{"formula": "LaAl3O6", "sg": "R3", "case": "lattice fixed to that of InAl3O6", "xc": "MACE-MPA-0 (machine-learned potential)", "second-order elastic constant C44 [GPa]": 88.58, "ν_H": 0.288, "aggregate compressional wave velocity V_P [km s⁻¹]": 8.545, "isotropic aggregate V_S [km s⁻¹]": 4.664, "Debye temperature from elastic constants [K]": 725.9}
{"formula": "NbAl5", "sg": "P6322", "xc": "PET-OMat-S (machine-learned potential)", "second-order elastic constant C44 [GPa]": 94.76, "ν_H": 0.201, "aggregate compressional wave velocity V_P [km s⁻¹]": 7.357, "isotropic aggregate V_S [km s⁻¹]": 4.500, "Debye temperature from elastic constants [K]": 583.3}
{"formula": "ZnHgTe2", "sg": "P4/mmm", "xc": "MACE-MPA-0 (machine-learned potential)", "second-order elastic constant C44 [GPa]": 14.70, "ν_H": 0.341, "aggregate compressional wave velocity V_P [km s⁻¹]": 2.917, "isotropic aggregate V_S [km s⁻¹]": 1.433, "Debye temperature from elastic constants [K]": 159.4}
{"formula": "In2GaAlSb4", "sg": "R3m", "xc": "PBE+D3(BJ)", "second-order elastic constant C44 [GPa]": 20.93, "ν_H": 0.280, "Vickers hardness (empirical model) [GPa]": 3.549, "aggregate compressional wave velocity V_P [km s⁻¹]": 3.837, "isotropic aggregate V_S [km s⁻¹]": 2.121, "Debye temperature from elastic constants [K]": 220.9}
{"formula": "TaHfN", "sg": "P4/nmm", "xc": "PET-OMAD-S (machine-learned potential)", "second-order elastic constant C44 [GPa]": 54.89, "ν_H": 0.325, "aggregate compressional wave velocity V_P [km s⁻¹]": 4.341, "isotropic aggregate V_S [km s⁻¹]": 2.210, "Debye temperature from elastic constants [K]": 304.9}
{"formula": "BaAlBO3F2", "sg": "P-62c", "xc": "SevenNet-0 (machine-learned potential)", "second-order elastic constant C44 [GPa]": 31.59}
{"formula": "YAlN2", "sg": "R-3m", "xc": "PET-OMat-S (machine-learned potential)", "second-order elastic constant C44 [GPa]": 94.45, "ν_H": 0.303, "aggregate compressional wave velocity V_P [km s⁻¹]": 7.414, "isotropic aggregate V_S [km s⁻¹]": 3.939, "Debye temperature from elastic constants [K]": 579.8}
{"formula": "In2GaAlO6", "sg": "R3", "xc": "MACE-MPA-0 (machine-learned potential)", "second-order elastic constant C44 [GPa]": 75.43}
{"formula": "Ca2BiCl", "sg": "P3m1", "xc": "PET-MAD-S 1.6 (machine-learned potential)", "second-order elastic constant C44 [GPa]": 1.38, "ν_H": 0.410, "aggregate compressional wave velocity V_P [km s⁻¹]": 2.873, "isotropic aggregate V_S [km s⁻¹]": 1.121, "Debye temperature from elastic constants [K]": 115.7}
{"formula": "B2NP", "sg": "R3m", "xc": "PET-MAD-S 1.6 (machine-learned potential)", "second-order elastic constant C44 [GPa]": 177.7}
{"formula": "MnFePd3Ni3", "sg": "P4mm", "xc": "MACE-MPA-0 (machine-learned potential)", "second-order elastic constant C44 [GPa]": 106.7}
{"formula": "AlInGa2O6", "sg": "R3", "xc": "MACE-MPA-0 (machine-learned potential)", "second-order elastic constant C44 [GPa]": 73.69, "ν_H": 0.300, "aggregate compressional wave velocity V_P [km s⁻¹]": 7.002, "isotropic aggregate V_S [km s⁻¹]": 3.745, "Debye temperature from elastic constants [K]": 571.6}
{"formula": "IrNi2Si6", "sg": "P-3m1", "xc": "SevenNet-0 (machine-learned potential)", "second-order elastic constant C44 [GPa]": 10.20}
{"formula": "Ge2SeTe", "sg": "P4/mmm", "xc": "DFT-PBEsol", "second-order elastic constant C44 [GPa]": 20.79, "ν_H": 0.205, "aggregate compressional wave velocity V_P [km s⁻¹]": 4.134, "isotropic aggregate V_S [km s⁻¹]": 2.519, "Debye temperature from elastic constants [K]": 285.1}
{"formula": "L12 NbZn3", "xc": "DFT (r2SCAN)", "second-order elastic constant C44 [GPa]": 97.36, "ν_H": 0.254, "aggregate compressional wave velocity V_P [km s⁻¹]": 5.471, "isotropic aggregate V_S [km s⁻¹]": 3.143, "Debye temperature from elastic constants [K]": 422.6}
{"formula": "BiInS3", "sg": "R3c", "xc": "PET-OMAD-S (machine-learned potential)", "second-order elastic constant C44 [GPa]": 18.30, "ν_H": 0.371, "aggregate compressional wave velocity V_P [km s⁻¹]": 3.794, "isotropic aggregate V_S [km s⁻¹]": 1.719, "Debye temperature from elastic constants [K]": 198.9}
{"formula": "Mn2FeCo", "sg": "P4/mmm", "xc": "MEAM (force field)", "second-order elastic constant C44 [GPa]": 97.06, "ν_H": 0.355}
{"formula": "Sr6GaAs5", "sg": "P6_3/mcm", "xc": "PET-OMAD-S (machine-learned potential)", "second-order elastic constant C44 [GPa]": 16.72, "ν_H": 0.235, "aggregate compressional wave velocity V_P [km s⁻¹]": 3.723, "isotropic aggregate V_S [km s⁻¹]": 2.191, "Debye temperature from elastic constants [K]": 224.8}
{"formula": "CuSe", "sg": "P42/mmc", "xc": "DFT (LDA)", "second-order elastic constant C44 [GPa]": -14.31}
{"formula": "PtNiSn2", "sg": "P-3m1", "xc": "PET-OMat-S (machine-learned potential)", "second-order elastic constant C44 [GPa]": 62.49, "ν_H": 0.338, "aggregate compressional wave velocity V_P [km s⁻¹]": 4.021, "isotropic aggregate V_S [km s⁻¹]": 1.992, "Debye temperature from elastic constants [K]": 248.9}
{"formula": "InYN2", "sg": "R3m", "xc": "PET-MAD-S 1.6+D3(BJ) (machine-learned potential)", "second-order elastic constant C44 [GPa]": 25.58, "ν_H": 0.364, "aggregate compressional wave velocity V_P [km s⁻¹]": 5.454, "isotropic aggregate V_S [km s⁻¹]": 2.523, "Debye temperature from elastic constants [K]": 330.0}
{"formula": "TaC", "sg": "F-43m", "xc": "optB88-vdW", "second-order elastic constant C44 [GPa]": 93.91, "ν_H": 0.331, "aggregate compressional wave velocity V_P [km s⁻¹]": 5.466, "isotropic aggregate V_S [km s⁻¹]": 2.750, "Debye temperature from elastic constants [K]": 380.9, "experiment": "TaC (Fm-3m): Poisson's ratio = 0.25, Debye temperature = 616 K (calorimetric, per gram-atom basis, average or preferred value, low-temperature heat capacity)"}
{"formula": "Cd3Mg3SSe5", "sg": "P3m1", "xc": "MACE-MPA-0+D3(BJ) (machine-learned potential)", "second-order elastic constant C44 [GPa]": 11.94, "ν_H": 0.369, "aggregate compressional wave velocity V_P [km s⁻¹]": 3.892, "isotropic aggregate V_S [km s⁻¹]": 1.775, "Debye temperature from elastic constants [K]": 198.8}
{"formula": "InAlB2N4", "sg": "P3m1", "xc": "SevenNet-0 (machine-learned potential)", "second-order elastic constant C44 [GPa]": 59.99, "ν_H": 0.401, "aggregate compressional wave velocity V_P [km s⁻¹]": 6.851, "isotropic aggregate V_S [km s⁻¹]": 2.789, "Debye temperature from elastic constants [K]": 446.1}